Ba2CN2BrI [Cm], S-on-N substitution (S_N) (site 1 of 2), 1 in 8 by PBEsol+D3(BJ) → net spin moment of the cell 0.999 μB, largest spin moment on one atom 0.152 μB